{"compound": "Zr4AuAsO2", "space_group": "P-6m2, #187", "method": "PBEsol+U", "N(E) within ~0.2 eV of E_F [states/eV per atom]": 0.424}
{"compound": "TaWMoS6", "space_group": "Cm, #8", "system": "+2% biaxial strain parallel to (001)", "method": "r2SCAN+D3(BJ)", "N(E) within ~0.2 eV of E_F [states/eV per atom]": 0.283, "strain energy per atom [meV atom⁻¹]": 5.792, "mean in-plane normal stress in the tension-positive convention [GPa]": 2.585}
{"compound": "W2MoCo3", "space_group": "Pmm2, #25", "system": "-2.4% biaxial strain parallel to (010)", "method": "HISS", "remark": "doubtful: the k-mesh, or the interpolation on it, may be too coarse", "N(E) within ~0.2 eV of E_F [states/eV per atom]": 0.554}
{"compound": "Pd2NiGe4", "space_group": "R-3m", "system": "on the lattice of Pd2NiSn4", "method": "DFT-PBEsol", "N(E) within ~0.2 eV of E_F [states/eV per atom]": 0.521}
{"compound": "HfMnC", "space_group": "P-62m, #189", "system": "-1.6% biaxial strain parallel to (0001)", "method": "revTPSS", "N(E) within ~0.2 eV of E_F [states/eV per atom]": 0.551}
{"compound": "Cu2HgPbS3Se", "space_group": "Cm, #8", "method": "vdW-DF2", "N(E) within ~0.2 eV of E_F [states/eV per atom]": 0.528}
{"compound": "Zn2SnSSe2", "space_group": "Imm2", "method": "DFT-PBEsol", "N(E) within ~0.2 eV of E_F [states/eV per atom]": 0.212}
{"compound": "Ni2SSe2", "space_group": "R-3m, #166", "system": "P = 6 GPa", "method": "rev-vdW-DF2", "N(E) within ~0.2 eV of E_F [states/eV per atom]": 0.601}